Calculated properties

Compound	Space group	System	Method	Remark	Result
Ge(100)-(2×1) slab with one OH at the same end of every dimer in a row and one H at the opposite end	-	surface Ge atom (bonded to H and 2 Ge, and to O of the adsorbate; 1.5 Å below the adsorbate-free surface's top heavy atom) beside reacted O2 (inserted into a surface Ge-Ge bond), adsorption density 0.78 nm⁻²	r2SCAN ΔSCF on r2SCAN+rVV10 geometries	a 3p hole stands in for the 3d one; other products may be lower	binding energy E_b of the germanium 3d5/2 level with respect to the vacuum level of the surface without adsorbates (calibrated to one measured line) 34.48 eV; ΔE_B(Ge 3d5/2) relative to the substrate line 0.64 eV; initial-state term of ΔE_B(Ge 3d5/2) relative to the substrate line 0.19 eV; ΔBE_final(Ge 3d5/2) vs. substrate peak 0.45 eV
bare Ti(0001) substrate	-	ordered monolayer of the phosphonic acid C4H11O3P (R-PO(OH)2 → RPO3H* + ½ H2, R = butyl)	r2SCAN+rVV10 on rev-vdW-DF2 geometries	this kind of calculation missed its lab check; r2SCAN+rVV10's magnetism here may be an artefact; at one density or more, without spin, though the layer may be magnetic; at one density or more, a packing that reacted further is lower, so the layer may not last	packing density with the lowest energy per molecule among 3.37, 3.85 and 4.49 3.37 molecules/nm²
sphalerite-type cadmium telluride	-	point defect Ge_Cd, spin-polarized, total moment 1 μB at charge state +1 and 0 μB at charge state 0	hybrid DFT (HSE06)	such barriers missed their lab check, and real ones can be far lower	Marcus electron-capture barrier, q = +1 0.22 eV; ΔE_b for hole capture, q = 0 (classical, from potential energy curves along the configuration coordinate) 0.24 eV; nonradiative hole capture barrier in the Marcus approximation, charge state 0 before capture 0.17 eV
wurtzite aluminum nitride	P63mc	point defect Ni_Al, charge state -2, 1 unpaired electron	DFT (r2SCAN)	-	on-site spring constant k_min of nickel in the most compliant direction 3.1 eV/Å²; on-site force constant of Ni along the intermediate principal axis 7.3 eV/Å²; Ni self-force constant along the stiffest principal axis 11.3 eV/Å²
amorphous 2:3:1 indium-gallium-zinc oxide	-	O atom (bonded to 2 In, 1 Ga and 1 Zn at 1.93 to 2.40 Å), undefected host, quenched structure no. 7	r2SCAN with semicore states	such values missed their lab check; a learned potential made the glass	nuclear quadrupole coupling constant C_Q of ¹⁷O -2.26 MHz
diamond cubic silicon	Fd-3m	C_Si-Na_i associate, spin-polarized, total moment 1 μB at charge state 0 and 0 μB at charge state -1	HISS + one-dimensional multiphonon theory with HSE06 coupling	one charge is never the lowest (negative U); the pair isn't bound at some charges; such values missed their lab check badly, and real capture can be far faster	direct MPE electron capture cross section at room temperature (initial charge 0) 4.7e-15 cm²
wz-AlN:Zn,Ti with 8.33% Zn and 8.33% Ti as percentages of all cation sites	-	(0001) film, biaxial strain ε = +1%, one quasi-random cation arrangement in an Al40Zn4Ti4N48 cell	DFT-PBEsol	the same calculation in HSE06 missed its lab check	computed electronic band gap (counting any defect levels) 1.72 eV
zinc-blende InP	F-43m	O on P's site next to a vacancy of In, charge -1, spin 1/2, about Cs symmetry, nucleus: P with 4 In at 2.56 to 2.57 Å, 4.05 Å from the atom with the most spin	hybrid DFT (HSE06)	the isotropic part lacks core polarization	smallest-magnitude principal value of the ³¹P hyperfine tensor 15.4 MHz; middle principal phosphorus-31 HFC value by magnitude 15.9 MHz; largest-magnitude eigenvalue of A(³¹P) 58.8 MHz